HSE06 run on α-Al2O3, V_Al-C_Al pair, charge +2, spin 2, about C1 symmetry, nucleus: C with 3 O at 1.28 to 1.29 Å, part of the defect, 6.86 Å from the atom with the most spin (remark: the ground state is unsure) finished: isotropic ¹³C hyperfine coupling a = 0.01 MHz, axial ¹³C hyperfine coupling b (A∥ = a + 2b) = 0.23 MHz, net spin on the atom (in its Voronoi cell) = 0.000 electrons
rev-vdW-DF2 run on Hf(MeCp)2(NH2) adsorbed on Hf/N-terminated HfN(100) finished: shortest bond from adsorbate Hf to surface N = 2.41 Å, shortest bond from adsorbate Hf to surface Hf = 3.38 Å, shortest bond from adsorbate C to surface Hf = 2.65 Å, shortest bond from adsorbate H to surface Hf = 2.24 Å, shortest bond from adsorbate N to surface Hf = 2.21 Å, longest Hf-C bond length within the adsorbate = 2.63 Å
r2SCAN run on zinc-blende GaP (space group F-43m), Zn_Ga-O_P pair, energetically preferred configuration in each charge state (remark: not checked against measurements) finished: relaxation volume (charge 0) = -12.6 Å³, slope of the formation energy with tensile biaxial strain in the (001) plane (charge 0) = 80 meV/%, slope of the formation energy with tensile strain under uniaxial stress along [110] (charge 0, minimum over orientations) = 14 meV/%, slope of the formation energy with tensile strain under uniaxial stress along [110] (charge 0, maximum over orientations) = 64 meV/%
PBEsol run on α-cristobalite SiO2(101) slab bearing 4.9 single silanols (≡Si-OH) per square nanometer of surface, band of the Si-O stretch of OH bonded to Si (mixed with the motion of the slab's own bonds; 2 modes per cell) at the reacting site after the step O-H* + Si(nPr)Cl3 → O-Si(nPr)Cl2* + HCl, lateral cell size 1.6 nm² (remark: such values missed their lab check in r2SCAN+rVV10; the product may have lower forms) finished: harmonic wavenumber (intensity-weighted mean) = 959 cm-1